According to LAK on r²SCAN geometries, an In atom (neighbours O at 2.14, 2.14, 2.14, 2.16, 2.21 and 2.28 Å; nearest metal Zn at 3.03 Å; 5.08 Å from the defect) at an O vacancy (charge +1; the missing O was bonded to 1 In and 2 Ga; nearest metals Ga at 1.8 Å, In at 2.3 Å, Ga at 3.0 Å, Zn at 3.1 Å and Ga at 3.4 Å) in amorphous phase of In-Ga-Zn-O with 1:1:2 cation stoichiometry (remark: not checked against measurements; a learned potential made the glass; it may ionize in a larger cell; the isotropic part lacks core polarization; this form is never the stable one in HSE06) has a ¹¹⁵In isotropic hyperfine coupling constant of 98.0 MHz, a principal value of A(¹¹⁵In) with the smallest magnitude of 97.0 MHz, a ¹¹⁵In A-tensor principal value (middle by absolute value) of 97.0 MHz and a ¹¹⁵In HFCC (largest-magnitude principal component) of 102 MHz. According to LAK on r²SCAN geometries, an In atom (neighbours O at 2.14, 2.15, 2.18, 2.22, 2.31 and 2.52 Å; nearest metal Zn at 3.03 Å; 2.76 Å from the defect) at interstitial H (charge 0; as H on metal; nearest metals In at 2.0 Å, Ga at 2.1 Å, Ga at 2.7 Å, Ga at 2.7 Å and In at 2.8 Å) in amorphous InGaZnO4 (cooled at 3 K/ps) (remark: a learned potential made the glass; the structure isn't a minimum in HSE06; the isotropic part lacks core polarization; this form is never the stable one in HSE06) has a ¹¹⁵In isotropic hyperfine coupling constant of -39.9 MHz, a principal value of A(¹¹⁵In) with the smallest magnitude of -39.0 MHz, a ¹¹⁵In A-tensor principal value (middle by absolute value) of -39.7 MHz and a ¹¹⁵In HFCC (largest-magnitude principal component) of -41.2 MHz. According to LAK on r²SCAN geometries, an In atom (neighbours O at 2.05, 2.07, 2.10, 2.10 and 2.34 Å; nearest metal Ga at 3.12 Å; 5.44 Å from the defect) at an O vacancy (charge +1; the missing O was bonded to 3 In and 1 Zn; nearest metals Zn at 1.9 Å, In at 2.0 Å, In at 2.4 Å, In at 2.7 Å and Zn at 3.5 Å) in amorphous phase of In-Ga-Zn-O with 2:1:1 cation stoichiometry (remark: not checked against measurements; a learned potential made the glass; the isotropic part lacks core polarization; this form is never the stable one in HSE06) has a ¹¹⁵In isotropic hyperfine coupling constant of 41.7 MHz, a principal value of A(¹¹⁵In) with the smallest magnitude of 39.9 MHz, a ¹¹⁵In A-tensor principal value (middle by absolute value) of 40.2 MHz and a ¹¹⁵In HFCC (largest-magnitude principal component) of 45.0 MHz. According to LAK on r²SCAN geometries, an In atom (neighbours O at 2.08, 2.11, 2.16, 2.17 and 2.30 Å; nearest metal In at 3.33 Å; 2.34 Å from the defect) at an O vacancy (charge +1; the missing O was bonded to 3 In; nearest metals In at 2.1 Å, In at 2.3 Å, In at 2.4 Å, In at 2.8 Å and Ga at 3.7 Å) in amorphous In-Ga mixed oxide with a molar In-to-Ga ratio of 3:1 (remark: not checked against measurements; a learned potential made the glass; it may ionize in a larger cell; the isotropic part lacks core polarization; this form is never the stable one in HSE06) has a ¹¹⁵In isotropic hyperfine coupling constant of 577 MHz, a principal value of A(¹¹⁵In) with the smallest magnitude of 549 MHz, a ¹¹⁵In A-tensor principal value (middle by absolute value) of 554 MHz and a ¹¹⁵In HFCC (largest-magnitude principal component) of 627 MHz. At the LAK on r²SCAN geometries level, an In atom (neighbours O at 2.08, 2.12, 2.14, 2.19 and 2.28 Å; nearest metal Zn at 3.06 Å; 5.3 Å from the defect) at an O vacancy (charge +1; the missing O was bonded to 2 In and 2 Zn; nearest metals In at 2.0 Å, Zn at 2.4 Å, In at 2.5 Å, Zn at 2.7 Å and Zn at 2.8 Å) in amorphous In-Zn oxide (In:Zn = 1:3) (remark: not checked against measurements; a learned potential made the glass; it may ionize in a larger cell; the isotropic part lacks core polarization; this form is never the stable one in HSE06) shows a ¹¹⁵In isotropic hyperfine coupling constant of 127 MHz, a principal value of A(¹¹⁵In) with the smallest magnitude of 124 MHz, a ¹¹⁵In A-tensor principal value (middle by absolute value) of 124 MHz and a ¹¹⁵In HFCC (largest-magnitude principal component) of 133 MHz. According to HSE06 on r²SCAN geometries, an In atom (neighbours O at 2.11, 2.12, 2.17, 2.19 and 2.30 Å; nearest metal In at 3.17 Å; 7.27 Å from the defect) at an O vacancy holding one H (charge 0; as H on metal; the missing O was bonded to 2 In and 2 Zn; nearest metals In at 2.0 Å, Zn at 2.1 Å, In at 2.2 Å, Zn at 2.3 Å and Zn at 3.0 Å) in amorphous In-Zn mixed oxide with a molar In-to-Zn ratio of 1:1 (remark: not checked against measurements; a learned potential made the glass; it may ionize in a larger cell; this method's Ga and In couplings were 30 to 70% too small in two measured radicals; the isotropic part lacks core polarization; this form is never the stable one in HSE06) has a ¹¹⁵In isotropic hyperfine coupling constant of 113 MHz, a principal value of A(¹¹⁵In) with the smallest magnitude of 110 MHz, a ¹¹⁵In A-tensor principal value (middle by absolute value) of 110 MHz and a ¹¹⁵In HFCC (largest-magnitude principal component) of 119 MHz. At the LAK on r²SCAN geometries level, an In atom (neighbours O at 2.13, 2.19, 2.20 and 2.37 Å; nearest metal Ga at 3.13 Å; 2.01 Å from the defect) with the most spin in its sphere at an O vacancy (charge +1; the missing O was bonded to 2 In and 1 Ga; nearest metals In at 2.0 Å, Ga at 3.1 Å, In at 3.1 Å, Ga at 3.2 Å and Ga at 3.2 Å) in amorphous In-Ga oxide (In:Ga = 1:1) (remark: not checked against measurements; a learned potential made the glass; the isotropic part lacks core polarization; this form is never the stable one in HSE06) shows a ¹¹⁵In isotropic hyperfine coupling constant of 7858 MHz, a principal value of A(¹¹⁵In) with the smallest magnitude of 7754 MHz, a ¹¹⁵In A-tensor principal value (middle by absolute value) of 7765 MHz and a ¹¹⁵In HFCC (largest-magnitude principal component) of 8055 MHz. At the DFT-r2SCAN level, an In atom (neighbours O at 2.07, 2.11, 2.13, 2.16 and 2.22 Å; nearest metal In at 3.25 Å; 3.79 Å from the defect) at an O vacancy (charge +1; the missing O was bonded to 1 In and 3 Zn; nearest metals In at 2.1 Å, Zn at 2.2 Å, Zn at 2.5 Å, Zn at 2.7 Å and Zn at 3.3 Å) in amorphous phase of In-Ga-Zn-O with 3:1:1 cation stoichiometry (remark: not checked against measurements; a learned potential made the glass; it may ionize in a larger cell; this method's Ga and In couplings were 30 to 70% too small in two measured radicals; the isotropic part lacks core polarization; this form is never the stable one in HSE06) shows a ¹¹⁵In isotropic hyperfine coupling constant of 178 MHz, a principal value of A(¹¹⁵In) with the smallest magnitude of 177 MHz, a ¹¹⁵In A-tensor principal value (middle by absolute value) of 177 MHz and a ¹¹⁵In HFCC (largest-magnitude principal component) of 181 MHz. According to HSE06 on r²SCAN geometries, an In atom (neighbours O at 2.09, 2.10, 2.12, 2.16 and 2.24 Å; nearest metal In at 3.06 Å; 2.15 Å from the defect) at an O vacancy (charge +1; the missing O was bonded to 3 In and 1 Zn; nearest metals In at 1.8 Å, In at 2.2 Å, Zn at 2.2 Å, In at 2.8 Å and In at 3.6 Å) in amorphous In-Zn mixed oxide with a molar In-to-Zn ratio of 2:1 (remark: not checked against measurements; a learned potential made the glass; it may ionize in a larger cell; this method's Ga and In couplings were 30 to 70% too small in two measured radicals; the isotropic part lacks core polarization; this form is never the stable one in HSE06) has a ¹¹⁵In isotropic hyperfine coupling constant of 376 MHz, a principal value of A(¹¹⁵In) with the smallest magnitude of 352 MHz, a ¹¹⁵In A-tensor principal value (middle by absolute value) of 354 MHz and a ¹¹⁵In HFCC (largest-magnitude principal component) of 422 MHz. According to HSE06 on r²SCAN geometries, an In atom (neighbours O at 2.08, 2.09, 2.11, 2.28 and 2.34 Å; nearest metal Zn at 3.04 Å; 4.16 Å from the defect) at an O vacancy (charge +1; the missing O was bonded to 1 In and 3 Zn; nearest metals Zn at 1.5 Å, Zn at 2.1 Å, In at 2.5 Å, Zn at 3.5 Å and Ga at 3.6 Å) in amorphous phase of In-Ga-Zn-O with 2:1:2 cation stoichiometry (remark: not checked against measurements; a learned potential made the glass; it may ionize in a larger cell; this method's Ga and In couplings were 30 to 70% too small in two measured radicals; the isotropic part lacks core polarization; this form is never the stable one in HSE06) has a ¹¹⁵In isotropic hyperfine coupling constant of 82.8 MHz, a principal value of A(¹¹⁵In) with the smallest magnitude of 81.6 MHz, a ¹¹⁵In A-tensor principal value (middle by absolute value) of 82.4 MHz and a ¹¹⁵In HFCC (largest-magnitude principal component) of 84.3 MHz. According to HSE06 on r²SCAN geometries, an In atom (neighbours O at 2.11, 2.12, 2.13, 2.25 and 2.25 Å; nearest metal Ga at 3.25 Å; 4.98 Å from the defect) at an O vacancy (charge +1; the missing O was bonded to 4 Zn; nearest metals Zn at 1.9 Å, Zn at 1.9 Å, Zn at 2.7 Å, Zn at 2.7 Å and Zn at 3.4 Å) in amorphous phase of In-Ga-Zn-O with 1:1:4 cation stoichiometry (remark: not checked against measurements; a learned potential made the glass; it may ionize in a larger cell; this method's Ga and In couplings were 30 to 70% too small in two measured radicals; the isotropic part lacks core polarization; this form is never the stable one in HSE06) has a ¹¹⁵In isotropic hyperfine coupling constant of 88.0 MHz, a principal value of A(¹¹⁵In) with the smallest magnitude of 86.0 MHz, a ¹¹⁵In A-tensor principal value (middle by absolute value) of 86.0 MHz and a ¹¹⁵In HFCC (largest-magnitude principal component) of 92.0 MHz. At the LAK on r²SCAN geometries level, an In atom (neighbours O at 2.07, 2.10, 2.15, 2.19 and 2.31 Å; nearest metal Ga at 3.18 Å; 5.01 Å from the defect) at an O vacancy (charge +1; the missing O was bonded to 1 Ga and 3 Zn; nearest metals Ga at 1.8 Å, Zn at 1.9 Å, Zn at 2.3 Å, Zn at 2.7 Å and Zn at 3.0 Å) in amorphous In-Ga-Zn oxide (In:Ga:Zn = 1:3:6) (remark: not checked against measurements; a learned potential made the glass; the isotropic part lacks core polarization; this form is never the stable one in HSE06) shows a ¹¹⁵In isotropic hyperfine coupling constant of 55.2 MHz, a principal value of A(¹¹⁵In) with the smallest magnitude of 53.1 MHz, a ¹¹⁵In A-tensor principal value (middle by absolute value) of 53.2 MHz and a ¹¹⁵In HFCC (largest-magnitude principal component) of 59.3 MHz. According to LAK on r²SCAN geometries, an In atom (neighbours O at 2.10, 2.15, 2.19, 2.23, 2.25 and 2.27 Å; nearest metal Ga at 2.99 Å; 4.2 Å from the defect) at an O vacancy (charge +1; the missing O was bonded to 4 In; nearest metals In at 2.1 Å, In at 2.1 Å, In at 2.4 Å, In at 2.4 Å and Ga at 3.8 Å) in amorphous In-Ga oxide (In:Ga = 2:1) (remark: not checked against measurements; a learned potential made the glass; it may ionize in a larger cell; the isotropic part lacks core polarization) has a ¹¹⁵In isotropic hyperfine coupling constant of 77.0 MHz, a principal value of A(¹¹⁵In) with the smallest magnitude of 74.0 MHz, a ¹¹⁵In A-tensor principal value (middle by absolute value) of 75.0 MHz and a ¹¹⁵In HFCC (largest-magnitude principal component) of 83.0 MHz. At the LAK on r²SCAN geometries level, an In atom (neighbours O at 2.09, 2.10, 2.20 and 2.25 Å; nearest metal In at 3.17 Å; 2.09 Å from the defect) with the most spin in its sphere at an O vacancy (charge +1; the missing O was bonded to 3 In; nearest metals In at 2.1 Å, In at 2.5 Å, In at 2.6 Å, In at 3.1 Å and In at 3.3 Å) in amorphous In-Zn mixed oxide with a molar In-to-Zn ratio of 5:1 (remark: not checked against measurements; a learned potential made the glass; it may ionize in a larger cell; the isotropic part lacks core polarization; this form is never the stable one in HSE06) shows a ¹¹⁵In isotropic hyperfine coupling constant of 3705 MHz, a principal value of A(¹¹⁵In) with the smallest magnitude of 3636 MHz, a ¹¹⁵In A-tensor principal value (middle by absolute value) of 3647 MHz and a ¹¹⁵In HFCC (largest-magnitude principal component) of 3830 MHz. At the DFT-r2SCAN level, an In atom (neighbours O at 2.06, 2.08, 2.12, 2.14 and 2.32 Å; nearest metal In at 3.24 Å; 4.77 Å from the defect) at an O vacancy (charge +1; the missing O was bonded to 2 Ga and 1 Zn; nearest metals Ga at 1.7 Å, Ga at 1.7 Å, Zn at 2.6 Å, Ga at 3.3 Å and Zn at 3.5 Å) in amorphous phase of In-Ga-Zn-O with 1:3:2 cation stoichiometry (remark: not checked against measurements; a learned potential made the glass; this method's Ga and In couplings were 30 to 70% too small in two measured radicals; the isotropic part lacks core polarization; this form is never the stable one in HSE06) shows a ¹¹⁵In isotropic hyperfine coupling constant of 74.9 MHz, a principal value of A(¹¹⁵In) with the smallest magnitude of 71.7 MHz, a ¹¹⁵In A-tensor principal value (middle by absolute value) of 72.0 MHz and a ¹¹⁵In HFCC (largest-magnitude principal component) of 81.0 MHz. At the LAK on r²SCAN geometries level, an In atom (neighbours O at 2.13, 2.15, 2.17, 2.23, 2.32 and 2.36 Å; nearest metal Zn at 3.15 Å; 5.19 Å from the defect) at an O vacancy holding one H (charge 0; as H on metal; the missing O was bonded to 1 In and 2 Zn; nearest metals In at 1.7 Å, Zn at 2.2 Å, Zn at 2.5 Å, Zn at 2.6 Å and Zn at 3.1 Å) in amorphous In-Zn mixed oxide with a molar In-to-Zn ratio of 1:5 (remark: not checked against measurements; a learned potential made the glass; the isotropic part lacks core polarization; this form is never the stable one in HSE06) shows a ¹¹⁵In isotropic hyperfine coupling constant of -17.0 MHz, a principal value of A(¹¹⁵In) with the smallest magnitude of -15.5 MHz, a ¹¹⁵In A-tensor principal value (middle by absolute value) of -17.7 MHz and a ¹¹⁵In HFCC (largest-magnitude principal component) of -17.8 MHz.